Simulation summary

We ran DFT-r2SCAN on an O atom (neighbours Ga at 1.86 Å (which has 4 O), In at 2.08 Å (5 O), In at 2.15 Å (6 O); 2.49 Å from the defect) at interstitial H (charge -1; as H on metal; nearest metals In at 1.8 Å, Ga at 2.0 Å, Ga at 2.6 Å, Zn at 2.8 Å and In at 3.4 Å) in amorphous In-Ga-Zn-O (In:Ga:Zn = 5:1:3) (remark: not checked against measurements; a learned potential made the glass; usually not the lowest form at this charge; without the cell's charged background, about 0.2 eV higher per unit of positive charge; with the core hole its sign may differ) and found that its O 1s BE shift (initial state only) vs. mean O BE of the defect-free film is -0.50 eV and its initial-state ΔBE(O 1s) vs. the same atom without the defect is -0.45 eV.